Calculated properties

formula	space group	case	method	result
CaAl2Se2S2	Cccm	at 300 K	DFT (r2SCAN)	median group speed of heat-carrying modes in the direction of poorest heat conduction 1.7 km/s; median heat-carrier lifetime in the least thermally conductive direction 4.2 ps
Gd₂GeI₂	No. 164	at 600 K	r2SCAN+rVV10	median phonon group velocity (heat-carrying modes, κ_max direction) 1.4 km/s; τ_median of heat carriers along the axis of largest κ 11 ps
Rb2Pt3S4	Fmmm	at 300 K	r2SCAN+rVV10	median phonon group velocity (heat-carrying modes, κ_max direction) 1.3 km/s; τ_median of heat carriers along the axis of largest κ 8.6 ps
Ba2MnZrSe5	Cmc21	at 300 K	r2SCAN+rVV10	median phonon group velocity (heat-carrying modes, κ_max direction) 1.4 km/s; τ_median of heat carriers along the axis of largest κ 7.9 ps